At the HISS level, interstitial-type In defect near the boundary of non-crystalline HfO₂ on non-crystalline In₃GaZn₂O₈ (5.3 Å into the amorphous HfO2 from interface 1, bonded to 6 O at charge +3, bonded to 1 Hf + 4 O at charge +1) (remark: one site in one model; shallow levels aren't counted; includes a wider rearrangement of the stack; the defect moves or rebonds away from this site; its depth differs with its charge) shows a preferred charge state for a Fermi level at the valence band top of amorphous In₃GaZn₂O₈ of 3 e and a q(EF = E_CBM), a-In₃GaZn₂O₈ of 1 e.